DFT results

We ran DFT-HSE06 on Ti substituting for Pt in Pt2B (P63/mmc) (1 in 16) and found that its density of states within about 0.4 eV of the Fermi level is 0.339 states/eV per atom. We ran DFT-PBEsol on Ag2CuAl4 (Imm2, No. 44) and found that its density of states within about 0.4 eV of the Fermi level is 0.330 states/eV per atom. We ran DFT-PBEsol on molybdenum-site lithium (Li_Mo) in Cr3Si-type Mo3Al (1 in 24) and found that its density of states within about 0.4 eV of the Fermi level is 0.516 states/eV per atom. When ZrMoSi (Pnma, No. 62) is calculated with optB88-vdW, the density of states within about 0.4 eV of the Fermi level is 0.482 states/eV per atom. We ran DFT-r2SCAN on zinc-site magnesium (Mg_Zn) in Ba2Zn (I4/mmm, No. 139) (1 in 9) and found that its density of states within about 0.4 eV of the Fermi level is 0.948 states/eV per atom. We ran N12 on a neutral Co-on-Ga antisite in Fe3Co3Ga2 (Pmmm) (32-atom cell) and found that its density of states within about 0.4 eV of the Fermi level is 0.855 states/eV per atom, its spin polarisation near the Fermi level is -37.28 %, its net spin moment of the cell is 42.99 μB and its largest spin moment on one atom is 2.598 μB. When Nb5WC3 (P3m1, No. 156) is calculated with rVV10, the density of states within about 0.4 eV of the Fermi level is 0.442 states/eV per atom. We ran DFT-HSE06 on indium-site aluminum (Al_In) (12-fold site) in YAgIn5 (P4/mmm, No. 123) (10% Al) and found that its density of states within about 0.4 eV of the Fermi level is 0.343 states/eV per atom. When MgY3O (C2/m, No. 12) is calculated with DFT-PBEsol, the density of states within about 0.4 eV of the Fermi level is 0.738 states/eV per atom. When Ca2Zn3Ga4Si (P-4m2, No. 115) is calculated with DFT-r2SCAN, the density of states within about 0.4 eV of the Fermi level is 0.229 states/eV per atom. We ran r2SCAN+rVV10 on VNiGe (Pnma, No. 62) and found that its density of states within about 0.4 eV of the Fermi level is 0.745 states/eV per atom. When carbon-site boron (B_C) (next to 3 Mo and 1 Ta) in TaMoSiC3 (P3m1, No. 156) (1 in 12) is calculated with TM (remark: doubtful: the average over energy may be far from the value at the Fermi level itself, and can even change the other way), the density of states within about 0.4 eV of the Fermi level is 0.438 states/eV per atom. We ran DFT-r2SCAN on copper-site indium (In_Cu) in CuTi2Te4 (I41/amd, No. 141) (1 in 4) and found that its density of states within about 0.4 eV of the Fermi level is 0.487 states/eV per atom, its spin polarisation near the Fermi level is 78.81 %, its net spin moment of the cell is 6.034 μB and its largest spin moment on one atom is 0.819 μB. When gallium-site aluminum (Al_Ga) in Sr2RuGa (R3m, No. 160) (25% Al) is calculated with r2SCAN+D3(BJ)-ATM, the density of states within about 0.4 eV of the Fermi level is 0.643 states/eV per atom. We ran DFT-HSE06 on aluminum-site chromium (Cr_Al) (next to 6 Al and 8 Ru) in Ru2Al3 (I4/mmm, No. 139) (1 in 15) and found that its density of states within about 0.4 eV of the Fermi level is 0.225 states/eV per atom, its spin polarisation near the Fermi level is 3.03 %, its net spin moment of the cell is 3.17 μB and its largest spin moment on one atom is 3.018 μB. When a neutral Ni vacancy in MgYNiCu (F-43m) (32-atom cell) is calculated with DFT-HSE06, the density of states within about 0.4 eV of the Fermi level is 0.544 states/eV per atom.